Simulation summary

| crystal | space group | system | method | remark | result |
|---|---|---|---|---|---|
| VTa8 | I4/mmm | on the lattice of VMo8 | HSE03 | - | density of states within about 0.2 eV of the Fermi level 1.004 states/eV per atom |
| tetragonal TaTiMoPd | P4mm, No. 99 | using the HfTiMoPd cell parameters | mBEEF | - | density of states within about 0.2 eV of the Fermi level 0.754 states/eV per atom; mean Fermi velocity 3.554 10⁵ m/s |
| tetragonal Cr2Fe5Ni | I4/mmm, No. 139 | - | GGA-PBEsol | doubtful | density of states within about 0.2 eV of the Fermi level 1.003 states/eV per atom; spin polarisation near the Fermi level -31.55 %; shear modulus (Hill average) 129.7 GPa; Young's modulus (Hill average) 313.5 GPa; elastic constant C11 415.7 GPa; elastic constant C12 16.55 GPa |
| monoclinic Ge3Se4 | C2/m, No. 12 | - | LDA | - | density of states within about 0.2 eV of the Fermi level 0.373 states/eV per atom |
| orthorhombic Pt3Rh3Al2 | Pmmm, No. 47 | - | HSE | - | density of states within about 0.2 eV of the Fermi level 0.455 states/eV per atom |
| cubic TiIrCoAl | F-43m, No. 216 | - | WC | - | density of states within about 0.2 eV of the Fermi level 0.361 states/eV per atom; mean Fermi velocity 3.490 10⁵ m/s; spin polarisation near the Fermi level 84.26 %; largest spin moment on one atom 0.958 μB |
| tetragonal Hf2TaSi2 | P4/mbm, No. 127 | - | OFR2 | - | density of states within about 0.2 eV of the Fermi level 0.364 states/eV per atom |
| 2H-WSSe | - | - | rev-vdW-DF2 | - | density of states within about 0.2 eV of the Fermi level 0.313 states/eV per atom |
| Sc2RuNi | Fm-3m | - | LDA | - | density of states within about 0.2 eV of the Fermi level 0.453 states/eV per atom; mean Fermi velocity 4.223 10⁵ m/s |
| cubic PdAu4Ag | F-43m, No. 216 | - | r²SCAN | - | density of states within about 0.2 eV of the Fermi level 0.302 states/eV per atom |
| hexagonal TiAgGa | P63/mmc, No. 194 | - | MS-B86bl | - | density of states within about 0.2 eV of the Fermi level 0.848 states/eV per atom |
| orthorhombic CaIrInSn | Cmc21, No. 36 | at 2 GPa | OFR2 | - | density of states within about 0.2 eV of the Fermi level 0.441 states/eV per atom |
| monoclinic NaInAs | C2/m, No. 12 | (001) biaxial strain, ε = +1% | GGA-PBEsol | - | density of states within about 0.2 eV of the Fermi level 0.108 states/eV per atom; energy relative to the unstrained cell 0.694 meV/atom; mean in-plane stress, positive in tension 0.491 GPa |
| ZrV2SiC4 | P3m1 | on the lattice of ZrMo2SiC4 | HSE | - | density of states within about 0.2 eV of the Fermi level 0.083 states/eV per atom; spin polarisation near the Fermi level 99.42 %; largest spin moment on one atom 1.244 μB |
| Hf8Zn | I4/mmm | at 2 GPa | GGA-PBEsol | - | density of states within about 0.2 eV of the Fermi level 1.017 states/eV per atom |
| tetragonal Ir3Si | I4/mcm, No. 140 | +4.5% biaxial (001) strain at constant perpendicular cell length | MS1 | - | density of states within about 0.2 eV of the Fermi level 0.712 states/eV per atom; energy relative to the unstrained cell 112.5 meV/atom; mean in-plane stress, positive in tension 26.23 GPa |
| orthorhombic Y2Fe2In | Cmmm, No. 65 | (010) biaxial strain, ε = -0.8% | vdW-DF-cx | - | density of states within about 0.2 eV of the Fermi level 0.939 states/eV per atom |
| tetragonal LaPtPb2 | P4/nmm, No. 129 | - | GGA-PBEsol | - | density of states within about 0.2 eV of the Fermi level 0.381 states/eV per atom |
| orthorhombic NiRu3Co2 | Amm2, No. 38 | (100) biaxial strain, ε = +3% | GGA-PBEsol | - | density of states within about 0.2 eV of the Fermi level 1.285 states/eV per atom; spin polarisation near the Fermi level -7.29 %; largest spin moment on one atom 1.232 μB; energy relative to the unstrained cell 32.67 meV/atom; mean in-plane stress, positive in tension 13.79 GPa |
| monoclinic AuAg4CuSn4 | Pm, No. 6 | (100) biaxial strain, ε = +0.5% | GGA-PBEsol | - | density of states within about 0.2 eV of the Fermi level 0.319 states/eV per atom; energy relative to the unstrained cell 0.185 meV/atom; mean in-plane stress, positive in tension 0.280 GPa |
| tetragonal InBi | P4/nmm, No. 129 | - | r²SCAN | doubtful | density of states within about 0.2 eV of the Fermi level 0.233 states/eV per atom; mean Fermi velocity 6.122 10⁵ m/s |
| TiVO4 | I-4m2 | on the lattice of TiNbO4 | r²SCAN | - | density of states within about 0.2 eV of the Fermi level 0.619 states/eV per atom; spin polarisation near the Fermi level 100 %; largest spin moment on one atom 1.095 μB |
| trigonal VRu2NbN4 | P3m1, No. 156 | - | GGA-PBEsol | - | density of states within about 0.2 eV of the Fermi level 0.621 states/eV per atom |
| orthorhombic PdRu5Ge3 | Amm2, No. 38 | using the PdPt5Ge3 cell parameters | SCAN+rVV10 | - | density of states within about 0.2 eV of the Fermi level 0.935 states/eV per atom; spin polarisation near the Fermi level -11.75 %; largest spin moment on one atom 1.046 μB |